Calculated properties

Compound; System; Functional; Remark; Quadrupole coupling C_Q of ¹⁷O [MHz]
amorphous InGaZnO4; "O atom (bonded to 1 In, 1 Ga and 1 Zn; to 1 In, 1 Ga and 2 Zn without the defect; 3.20 Å from the defect) at interstitial H (charge -1; as a hydroxyl; nearest metals Ga at 2.5 Å, Ga at 2.5 Å, Zn at 2.6 Å, Zn at 3.0 Å and In at 3.3 Å)"; HSE06 on r2SCAN geometries; "such values missed their lab check; a learned potential made the glass; it may ionize in a larger cell; metals trap two of the electrons, and in HSE06 such forms are almost never as stable as charge +1; includes a lasting rearrangement of the glass"; 5.12